Simulation summary

We ran RPBE on rescaled r2SCAN geometries on a free-standing 0.87 nm diameter [100] nanowire of PtAl (space group P213) (20 atoms per repeat, as Al10Pt10) and found that its Fermi-level DOS per atom is 0.269 states/(eV atom).
When an H atom (neighbours Ga at 1.57 Å (which has 3 O); nearest O at 2.44 and 2.56 Å) at an O vacancy holding one H (charge +1; as H on metal; the missing O was bonded to 4 Ga; nearest metals Ga at 1.8 Å, Ga at 2.1 Å, Ga at 2.2 Å, Ga at 2.3 Å and Ga at 3.4 Å) in Ga2O3 in the amorphous state is calculated with r2SCAN meta-GGA (remark: such values missed their lab check, which had only other elements; a learned potential made the glass), the NQCC C_Q for ²H is 0.079 MHz and the asymmetry parameter η of the electric field gradient tensor is 0.07.
We ran HSE06 ΔSCF on an O atom (bonded to 2 Si at 1.64 to 1.65 Å with an angle of 149°; 1.7 Å from the defect's centre; at the Si/SiO2 interface at the channel's upper face) at a Si dangling bond (backed by two Si and one O) (charge 0; spin moment 1 μB; 0.6 Å into the Si from the Si/SiO2 interface at the channel's upper face) in a stack of HfO2/SiO2 on Si(001) (model 2) (remark: atoms' shifts narrowly missed their lab check; one small model of the interface; the mean of any spin-split line) and found that its ΔBE of O 1s (reference: mean line inside the a-SiO2 on top of the channel, defect absent) is -1.28 eV.
We ran RPBE ΔSCF on r2SCAN+rVV10 geometries on an O atom (bonded to 2 Si of the surface) of adsorbed atomic O on CoSi2(111) (bare, Si-Co-Si termination) (surface concentration Γ = 0.91 nm⁻²) (remark: not checked against measurements; a bond of the surface opens) and found that its O 1s CLS relative to O coordinated to 2 H in an isolated H2O molecule, with the pre-adsorption surface work function added is -4.56 eV.